First-principles data

At the DFT-HSE06 level, a pair made of a Nb atom occupying a Hf lattice site and an In atom occupying a Hf lattice site (Nb_{Hf}–In_{Hf}) in baddeleyite-type HfO2 (total magnetization (μB): 1 for q = -1, 2 for q = -2, metastable minimum for q = -1) (remark: the pair isn't bound at some charges; the host also self-traps holes; such energies were too low in their lab check) shows a vertical optical emission energy, defect to valence band, charge -2 before capture of 3.86 eV and a vertical excitation energy from the VBM to the defect level, initial charge state -1 of 5.65 eV.

At the DD-r²SCAN level, Cr on Al's site in wurtzite AlN (P63mc) (net spin 2 μB at charge +1 and 3 μB at charge 0) (remark: such values missed their lab check) shows a vertical photoluminescence energy for electron capture at charge +1 of 2.93 eV, a vertical photoionisation energy for electron release from charge state 0 of 4.81 eV, a vertical optical emission energy, defect to valence band, charge 0 before capture of 1.83 eV and a vertical excitation energy from the VBM to the defect level, initial charge state +1 of 3.72 eV.